First-principles data

Q: What does optB88-vdW give for the (010) surface of BaC2 (space group C2/c) (4.7 Å film) (remark: doubtful: it includes the strain energy of another functional's geometry)?
A: The surface energy is 0.75 J m⁻².

Q: What does r2SCAN give for the (010) surface of ScTa2Ru (space group Immm) (6.7 Å film)?
A: The surface energy is 2.31 J m⁻².

Task: estimate the HSE06 result for the (100) surface of intermetallic CaYZn4 (space group No. 71) (slab thickness = 8.8 Å) (remark: doubtful: it includes the strain energy of another functional's geometry).
Answer: surface energy 1.17 J m⁻²

Q: What does r2SCAN give for the (11-20) surface of Ti4InGeN2 (space group No. 187) (slab thickness = 7.6 Å)?
A: The surface energy is 1.89 J m⁻².

Q: What does r2SCAN give for the (110) surface of intermetallic IrRhNi2Al4 (space group No. 123) (slab thickness = 6.2 Å)?
A: The surface energy is 1.86 J m⁻².

Q: What does r2SCAN give for the (11-20) surface of Ir2InO6 (iridium indium oxide) (space group No. 162) (slab thickness = 10.2 Å) (remark: doubtful: the cells may differ in a second way, such as a distortion that only some of them made, so their differences needn't come from the stated change)?
A: The surface energy is 1.57 J m⁻².

Task: estimate the r2SCAN result for the (110) surface of intermetallic TiPtAu (space group No. 107) (slab thickness = 11.8 Å).
Answer: surface energy 1.53 J m⁻²

Task: estimate the PBEsol result for the (10-10) surface of kotulskite (palladium monotelluride) (space group No. 194) (slab thickness = 10.8 Å).
Answer: surface energy 0.59 J m⁻²